## HfTiGe2Si2 (space group F222), Sc substituting for Hf, 12.5% Sc
PBEsol results
mean density of states in a window of roughly ±0.4 eV centred on EF: 0.350 states/eV per atom

## rhombohedral PtAuIn4 (space group R-3m)
PBE results
mean density of states in a window of roughly ±0.4 eV centred on EF: 0.365 states/eV per atom